Calculated properties

Task: estimate the r2SCAN+rVV10//rev-vdW-DF2 result for the reaction AlH3(N(CH3)3)* → AlH2(N(CH3)3)* + H* on Ru(0001) precovered with 9.8 O per nm² (1.02 nm² cell) (remark: the same calculation in rev-vdW-DF2 missed its lab check on clean surfaces' barriers; the layer rearranges into a higher form than its reference, and a lower one may exist; any barrier to entering the layer is left out).
Answer: apparent activation energy relative to the gas-phase reactant -3.52 eV